Q: What does HSE06 hybrid DFT give for a Ta-for-Hf substitution (Ta_Hf) in monoclinic HfO2 (charge -1, spin 1, about C1 symmetry, nucleus: Hf with 7 O at 2.06 to 2.25 Å, 3.39 Å from the atom with the most spin) (remark: hardly checked against measurements for such a metal; the isotropic part lacks core polarization)?
A: The principal component of A(¹⁷⁷Hf) with the smallest absolute value is 6.21 MHz, the ¹⁷⁷Hf principal hyperfine coupling constant (middle by magnitude) is 6.64 MHz and the hafnium-177 hyperfine interaction tensor eigenvalue farthest from zero is 6.86 MHz.